DFT results

ωB97X-D3(BJ) gives the transition state of the gas-phase oxygen transfer Ru(tmm)(CO)2 + N2O → RuO(tmm)(CO)2 + N2 (singlet path; tmm: trimethylenemethane) a N-O distance (breaking bond) of 1.63 Å, a N-O Mayer bond order (breaking bond) of 0.55, a Ru-O distance (forming bond) of 1.98 Å and a Ru-O Mayer bond order (forming bond) of 0.72.